First-principles data

Ta2O5 (Cmmm), (010) surface, 19.5 Å film / PBEsol / mean NN distance 1.931 Å / film thickness t from the outermost nuclear positions 17.52 Å / min. internuclear distance 1.880 Å
orthorhombic C3NbTa2(001) slab (Immm), slab thickness = 14.3 Å / PBE / mean NN distance 2.189 Å / film thickness t from the outermost nuclear positions 12.72 Å / min. internuclear distance 2.097 Å
orthorhombic MoW(010) slab (Pmm2), slab thickness = 15.6 Å / PBEsol / mean NN distance 2.677 Å / film thickness t from the outermost nuclear positions 13.20 Å / min. internuclear distance 2.637 Å
rhombohedral BiSbSe2Te (R3m), sheet, 1-layer-thick film / PBE+D3(BJ) / mean NN distance 2.936 Å / out-of-plane distance between the outermost atoms 7.087 Å / unit cell dimension a 4.135 Å
hcp Ni(0001) slab, slab thickness = 8.2 Å / PBE / mean NN distance 2.473 Å / film thickness t from the outermost nuclear positions 6.074 Å / min. internuclear distance 2.473 Å
rhombohedral C2MoSi(11-20) slab (R3m), slab thickness = 7.8 Å / PBE / mean NN distance 1.892 Å / film thickness t from the outermost nuclear positions 6.477 Å / min. internuclear distance 1.808 Å
scheelite-type O4VY(001) slab, slab thickness = 8.5 Å / PBE / mean NN distance 1.825 Å / film thickness t from the outermost nuclear positions 7.452 Å / min. internuclear distance 1.706 Å
cubic BN(110) slab, slab thickness = 11.5 Å / r2SCAN / mean NN distance 1.528 Å / film thickness t from the outermost nuclear positions 10.21 Å / min. internuclear distance 1.453 Å
AgAuSn2, (10-10) film, approximately 7 Å thick, with Si on the outermost Sn sites / LDA / mean NN distance 2.596 Å / out-of-plane distance between the outermost atoms 4.596 Å / dNN between a substituted site and the rest of the film 2.486 Å
cubic AlMnNiSi(110) slab (F-43m), slab thickness = 6.0 Å / PBE (remark: doubtful) / mean NN distance 2.420 Å / film thickness t from the outermost nuclear positions 4.619 Å / min. internuclear distance 2.368 Å
rhombohedral AlGaN2(11-20) slab (R3m), slab thickness = 6.3 Å / PBEsol / mean NN distance 1.843 Å / film thickness t from the outermost nuclear positions 4.832 Å / min. internuclear distance 1.794 Å
tetragonal C2HfZr(100) slab (P4/nmm), slab thickness = 6.6 Å / PBEsol / mean NN distance 2.168 Å / film thickness t from the outermost nuclear positions 4.720 Å / min. internuclear distance 2.150 Å
hexagonal La2O2S(11-20) slab, slab thickness = 4.1 Å / PBE / mean NN distance 2.351 Å / film thickness t from the outermost nuclear positions 2.105 Å / min. internuclear distance 2.209 Å
trigonal MgO2Zn(11-20) slab (P3m1), slab thickness = 9.8 Å / PBEsol / mean NN distance 1.929 Å / film thickness t from the outermost nuclear positions 8.233 Å / min. internuclear distance 1.869 Å
Ba4Sr, (100) film, about 11 Å thick ({210} on the underlying cubic axes), with La for the outermost Ba / PBEsol / mean NN distance 3.932 Å / out-of-plane distance between the outermost atoms 8.125 Å / dNN between a substituted site and the rest of the film 3.729 Å
Cl6CrV, sheet / PBEsol / mean NN distance 2.331 Å / out-of-plane distance between the outermost atoms 2.672 Å / unit cell dimension a 5.983 Å / mean bond length at the Cr site for 6-fold coordination 2.328 Å / mean bond length at the V site for 6-fold coordination 2.354 Å